Computed values

*CHCHCHC → *CCHCHC + *H over Ir(111) | rev-vdW-DF2 | breaking C-H bond distance at the TS: 1.46 Å | rigid-slab imaginary frequency at the first-order saddle point, given as a positive number: 793 cm-1 | net Bader charge of the adsorbate at the transition state: -0.61 e | change in forward activation energy on including zero-point energy: -0.14 eV
gaseous MnCp2, name: bis(cyclopentadienyl)manganese | ωB97M-V//ωB97X-D3(BJ) (remark: not checked against measurements; a ground state's spin is unsure) | EA_v: 0.13 eV
CF3CH2CHF2(g) dissociating to CF3CH2(g) and CHF2(g), parent molecule: 1,1,1,3,3-pentafluoropropane | ωB97M-V//ωB97X-D3(BJ) (remark: not checked against measurements) | bond cleavage energy at 0 K: 4.07 eV
tetragonal Ti2CN (space group No. 141), Co atom occupying a N lattice site, chemically ordered alloy | optB86b-vdW on r2SCAN geometries (remark: not checked against measurements) | dissolution energy of Co with bulk Co and N2 as reference states: 6.10 eV